First-principles data

- Rh10GeAs4 (C2/m), Co substituting for Rh (site 4 of 5), 1 in 30: r²SCAN DOS near EF (about ±0.4 eV) 0.444 states/eV per atom
- intermetallic Ru3RhPt2 (P3m1): OFR2 DOS near EF (about ±0.4 eV) 1.071 states/eV per atom
- La3Rh2AgIn3 (P31m): HSEsol DOS near EF (about ±0.4 eV) 0.543 states/eV per atom
- Ba2RuIrGa6 (Fm-3m), Pd substituting for Ru, 1 in 4: PBEsol DOS near EF (about ±0.4 eV) 0.403 states/eV per atom
- zirconium ruthenium carbide (ZrRu3C) (Pm-3m), Na-on-Zr substitution, 1 in 8: HSE06 DOS near EF (about ±0.4 eV) 0.237 states/eV per atom
- zirconium lead phosphide (Zr5Pb3P) (P63/mcm): HSEsol DOS near EF (about ±0.4 eV) 0.432 states/eV per atom
- intermetallic SrPt2In2 (P-1), Pb-on-In substitution (4-fold site), 1 in 12: PBEsol DOS near EF (about ±0.4 eV) 0.468 states/eV per atom
- nickel tin arsenide (Ni2SnAs) (Pmmn), In-on-Sn substitution, 1 in 8: optB88-vdW DOS near EF (about ±0.4 eV) 0.531 states/eV per atom